- monoclinic Fr₅NpO₆ (francium neptunium oxide) [C2/m]: r2SCAN+rVV10 shifted to the HSE06 gap refractive index n along [100] at λ = 589 nm 1.95, index of refraction for b-polarized light (589 nm) 1.96, refractive index along c* at a wavelength of 589 nm 1.98
- tetragonal Sr₄Bi₂N (strontium bismuth nitride) [I4/mmm]: r2SCAN+rVV10 bismuth electric field gradient (Vzz) -1.95 ×10²¹ V/m², asymmetry parameter of the electric field gradient at Bi 0.00, magnitude of CQ(Bi) 19.9 MHz, highest nuclear quadrupole resonance frequency of bismuth 3.32 MHz, nitrogen electric field gradient (Vzz) 1.06 ×10²¹ V/m², asymmetry parameter of the electric field gradient at N 0.00